DFT results

Within DFT-r2SCAN, rhodium gold cadmium hydride (RhAuCd2H2) in P4/mmm is found to have a net magnetization of 0.00 μB/atom. lithium cobalt silicate (Li2CoSiO4) in I-42m was studied in r²SCAN+U, where its largest site-resolved magnetic moment equals 2.51 μ_B, its net magnetization equals 0.00 T and its FM stabilisation energy against the most favourable competing order equals -4 meV per magnetic atom. L10 CrPd in P4/mmm was studied in DFT-r2SCAN, where its formation energy from the elements equals -0.15 eV per atom. intermetallic MgTiPd2 in Fm-3m was studied in DFT-PBE, where its ρ equals 7.39 g/cm3, its signed distance to the hull of all other phases (positive above) equals 27 meV/atom, its energy of cohesion equals 4.16 eV per atom and its density of states at the Fermi level equals 0.86 per eV per atom.